We ran r²SCAN on VS [P6_3/mmc] and found that its net moment is 0.00 μB/atom.
When Tl4TiO4 [P-1] is calculated with r²SCAN, the calculated least direct gap is 2.01 eV.
We ran r²SCAN+rVV10 on Pd3SnO5 [Cmmm] and found that its energy of formation is -0.91 eV/atom.
We ran a photovoltaic cell's simulation (drift-diffusion, with HSE06's gap and AMSET on r²SCAN's bands) on In4Ga3P3Se6 [F222] (light: sun, lifetime: 1, gap: HSE06, bands: semilocal) and found that its cell efficiency in sunlight is 15.4 %, its open-circuit voltage in sunlight is 0.68 V, its short-circuit current per watt in sunlight is 303 mA/W and its fill factor in sunlight is 75 %.
When C10N2SeF6 [P2_1] is calculated with G0W0 with the Bethe-Salpeter equation (from r²SCAN), the energy of the lowest direct exciton by G0W0 and the Bethe-Salpeter equation is 2.99 eV and the calculated binding energy of the exciton that the optical gap counts is 1.12 eV.
We ran GGA-PBEsol on YCr2Si2C [P4/mmm] and found that its density is 5.45 g/cm³, its energy above competing phases is -22 meV/atom and its states at Fermi level is 0.77 per eV per atom.
We ran r²SCAN+rVV10 on the (001) face of monoclinic N2O4 and found that its surface energy is 0.15 J/m2.
When Na4PbO4 [Cmcm] is calculated with r²SCAN, the volume is 15.6 Å³/atom.